Calculated properties

1. Ag₂HBr₄ [P1̄]: r2SCAN+rVV10 mean atomic volume 25 Å^3/atom
2. BaCuVS₃ [Cmcm]: r2SCAN+SOC orbital magnetic moment of copper with spins along the b axis 0.003 μ_B, orbital magnetic moment of vanadium with spins along the b axis -0.032 μ_B, orbital contribution to the Cu magnetic moment with spins oriented along the c axis 0.007 μ_B, orbital contribution to the V magnetic moment with spins oriented along the c axis -0.036 μ_B
3. Co₂Ni₄Ga₂C [P4/mmm]: DFT-r2SCAN largest sphere-integrated spin magnetisation 0.57 μ_B
4. Y2SiSe [C2/c]: DFT-r2SCAN minimum yttrium–silicon bond distance d_min 2.86 Å, minimum yttrium–selenium bond distance d_min 2.94 Å